Computed values

1. amorphous indium aluminum zinc oxide (In:Al:Zn = 3:1:2 in atomic ratio) with interstitial hydrogen, 154-atom sample no. 2, Fermi level at the conduction band minimum, against ½H2: r²SCAN (remark: a learned potential made the glass; the activation energy is too high, to judge by measurements on In-Ga-Zn oxides) formation plus migration energy for long-range diffusion, from the lowest-energy site, charge state +1 0.09 eV
2. interstitial H in amorphous In-Ga-Zn oxide (In:Ga:Zn = 5:1:3), 168-atom sample no. 1, Fermi level at the conduction band minimum, against ½H2: DD-PBE0 (remark: a learned potential made the glass; the activation energy is too high, to judge by measurements) formation plus migration energy for long-range diffusion, from the lowest-energy site, charge state +1 0.17 eV
3. a-InGaZnO₄ (cooled at 270 K/ps) with interstitial H, 168-atom sample no. 5, Fermi level at the conduction band minimum, against ½H2: DD-PBE0 (remark: a learned potential made the glass; the activation energy is too high, to judge by measurements) formation plus migration energy for long-range diffusion, from the lowest-energy site, charge state +1 0.39 eV
4. amorphous indium gallium zinc oxide (In:Ga:Zn = 10:1:1 in atomic ratio) with interstitial hydrogen, mean over samples, Fermi level at the conduction band minimum, against ½H2: HISS (remark: a learned potential made the glass; the activation energy is too high, to judge by measurements) formation plus migration energy for long-range diffusion, from the lowest-energy site, charge state +1 0.11 eV